Calculated properties

the gas-phase dissociative electron attachment e⁻ + C2F5Br → CF2Br + CF3⁻, parent molecule: bromopentafluoroethane
functional: CCSD(T)//ωB97X-D3(BJ)
remark: not checked against measurements
thermochemical threshold at 0 K: 2.21 eV

dissociative attachment process e + GeClBr → Cl + GeBr⁻ in the gas phase
functional: B2GP-PLYP-D3(BJ)//ωB97X-D3(BJ)
remark: not checked against measurements
thermochemical threshold at 0 K: 2.67 eV

the gas-phase dissociative electron attachment e⁻ + BCl2I → BCl2 + I⁻
functional: B2GP-PLYP-D3(BJ)//ωB97X-D3(BJ)
remark: not checked against measurements
thermochemical threshold at 0 K: 0.47 eV

gas-phase ion-pair process e⁻ + Mn(O2CH)2 → Mn(O2CH)⁺ + O2CH⁻ + e⁻
functional: r2SCAN-D4//ωB97X-D3(BJ)
remark: not checked against measurements
thermochemical threshold at 0 K: 8.78 eV

gas-phase dissociative electron attachment e⁻ + Hf(vinyl)(OMe)3 → Hf(vinyl)(OMe)2⁻ + OCH3
functional: ωB97M-V//ωB97X-D3(BJ)
remark: not checked against measurements
thermochemical threshold at 0 K: 5.00 eV

polar dissociation of an isolated POBr2 molecule to PBr2⁺ and O⁻ by electron impact
functional: CCSD(T)//ωB97X-D3(BJ)
remark: not checked against measurements
thermochemical threshold at 0 K: 11.82 eV

TeO2 + Cl⁻ channel of DEA to gaseous TeO2Cl
functional: PBE0-D3(BJ)//ωB97X-D3(BJ)
remark: not checked against measurements
thermochemical threshold at 0 K: -2.11 eV

gas-phase dissociative ionization e⁻ + Si(CH2SiMe3)Cl3 → SiCl3⁺ + CH2SiMe3 + 2 e⁻
functional: B2GP-PLYP-D3(BJ)//ωB97X-D3(BJ)
remark: not checked against measurements
thermochemical threshold at 0 K: 11.87 eV

dissociative electron attachment to gas-phase Fe(C2H4)(CO)3 producing Fe(CO)3⁻ and C2H4
functional: r2SCAN-D4//ωB97X-D3(BJ)
remark: not checked against measurements; a ground state's spin is unsure
thermochemical threshold at 0 K: -0.60 eV

gas-phase dissociative ionization e⁻ + GaMe(NH2)2 → Ga(NH2)2⁺ + CH3 + 2 e⁻
functional: CCSD(T)//ωB97X-D3(BJ)
remark: not checked against measurements
thermochemical threshold at 0 K: 10.04 eV

gas-phase ion-pair formation e⁻ + ZrCp(OH)3 → ZrCp(OH)2⁺ + OH⁻ + e⁻
functional: PBE0-D3(BJ)//ωB97X-D3(BJ)
remark: not checked against measurements
thermochemical threshold at 0 K: 9.24 eV

gas-phase dissociative ionization e⁻ + MeOCH2CH2OMe → CH3OCH2CH2 + OCH3⁺ (rearranged) + 2 e⁻, parent molecule: 1,2-dimethoxyethane
functional: r2SCAN-D4//ωB97X-D3(BJ)
thermochemical threshold at 0 K: 10.62 eV

the gas-phase dissociative electron attachment e⁻ + InMeCl → InMe + Cl⁻
functional: CCSD(T)//ωB97X-D3(BJ)
remark: not checked against measurements
thermochemical threshold at 0 K: -0.85 eV

gas-phase SiH3⁺ production via e⁻ + SiH3(NC4H8) → SiH3⁺ + NC4H8 + 2e⁻, ligand: pyrrolidino
functional: CCSD(T)//ωB97X-D3(BJ)
remark: not checked against measurements
thermochemical threshold at 0 K: 11.89 eV

the gas-phase dissociative electron attachment e⁻ + SiHFBr2 → SiFBr2 + H⁻
functional: PBE0-D3(BJ)//ωB97X-D3(BJ)
remark: not checked against measurements
thermochemical threshold at 0 K: 3.09 eV

e + BeCl → Be+ + Cl- + e (ion-pair production, gas phase)
functional: PBE0-D3(BJ)//ωB97X-D3(BJ)
remark: not checked against measurements
thermochemical threshold at 0 K: 9.60 eV

gas-phase ion-pair formation e⁻ + ZnMe(OH) → ZnMe⁺ + OH⁻ + e⁻
functional: CCSD(T)//ωB97X-D3(BJ)
remark: not checked against measurements
thermochemical threshold at 0 K: 9.96 eV

gas-phase ion-pair formation e⁻ + AlMe3(C2H4) → AlMe2(C2H4)⁺ + CH3⁻ + e⁻
functional: CCSD(T)//ωB97X-D3(BJ)
remark: not checked against measurements
thermochemical threshold at 0 K: 8.92 eV

OH⁻ formation via Pb atom loss upon electron attachment to gas-phase Pb(OH)
functional: r2SCAN-D4//ωB97X-D3(BJ)
remark: not checked against measurements; an atom's spin-orbit lowering may be too small
thermochemical threshold at 0 K: 1.23 eV

gas-phase dissociative ionization e⁻ + Ru(MeCp)(dmpd) → Ru(MeCp)⁺ + dmpd + 2 e⁻, dmpd: 2,4-dimethylpentadienyl
functional: r2SCAN-D4//ωB97X-D3(BJ)
remark: not checked against measurements
thermochemical threshold at 0 K: 10.63 eV

the gas-phase dissociative electron attachment e⁻ + CH2FCHF2 → CHF2⁻ + CH2F, parent molecule: 1,1,2-trifluoroethane
functional: CCSD(T)//ωB97X-D3(BJ)
remark: not checked against measurements
thermochemical threshold at 0 K: 3.30 eV

the gas-phase dissociative electron attachment e⁻ + IrH2F → IrHF⁻ + H
functional: ωB97M-V//ωB97X-D3(BJ)
remark: not checked against measurements
thermochemical threshold at 0 K: 0.52 eV

the gas-phase ion-pair formation e⁻ + SiF2(NCO) → SiF(NCO)⁺ + F⁻ + e⁻
functional: PBE0-D3(BJ)//ωB97X-D3(BJ)
remark: not checked against measurements
thermochemical threshold at 0 K: 11.10 eV

gas-phase reaction e + AlH2(SiH3) → SiH3⁺ + AlH2 + 2e
functional: r2SCAN-D4//ωB97X-D3(BJ)
remark: not checked against measurements
thermochemical threshold at 0 K: 11.08 eV

gas-phase SeCl⁺ production via e⁻ + Se(SiH3)Cl → SeCl⁺ + SiH3 + 2e⁻
functional: B2GP-PLYP-D3(BJ)//ωB97X-D3(BJ)
remark: not checked against measurements
thermochemical threshold at 0 K: 12.25 eV

dissociative attachment of a free electron to an isolated BiCl molecule to form Bi⁻ and Cl
functional: r2SCAN-D4//ωB97X-D3(BJ)
remark: not checked against measurements
thermochemical threshold at 0 K: 2.04 eV

the gas-phase dissociative ionization e⁻ + SbMe → Sb + CH3⁺ + 2 e⁻
functional: CCSD(T)//ωB97X-D3(BJ)
remark: not checked against measurements
thermochemical threshold at 0 K: 11.78 eV

the gas-phase dissociative electron attachment e⁻ + InO(OH) → InO + OH⁻
functional: r2SCAN-D4//ωB97X-D3(BJ)
remark: not checked against measurements
thermochemical threshold at 0 K: 1.41 eV

the gas-phase ion-pair formation e⁻ + Mo(iPr)Cl5 → Mo(iPr)Cl4⁺ (rearranged) + Cl⁻ + e⁻
functional: B2GP-PLYP-D3(BJ)//ωB97X-D3(BJ)
remark: not checked against measurements
thermochemical threshold at 0 K: 5.86 eV

gas-phase dissociative attachment (e + Te(NH2) → NH2 + Te⁻)
functional: B2GP-PLYP-D3(BJ)//ωB97X-D3(BJ)
remark: not checked against measurements
thermochemical threshold at 0 K: 0.35 eV

the gas-phase dissociative ionization e⁻ + Ta(NtBu)(NMe2) → Ta(NtBu) + NMe2⁺ + 2 e⁻
functional: B2GP-PLYP-D3(BJ)//ωB97X-D3(BJ)
remark: not checked against measurements; a ground state's spin is unsure; the ion is taken intact, though it has a lower isomer
thermochemical threshold at 0 K: 12.66 eV

dissociative ionization of gaseous MoOCl(NH2) into MoCl(NH2) + O⁺ + 2 e⁻ by electron impact
functional: r2SCAN-D4//ωB97X-D3(BJ)
remark: not checked against measurements; a ground state's spin is unsure
thermochemical threshold at 0 K: 20.31 eV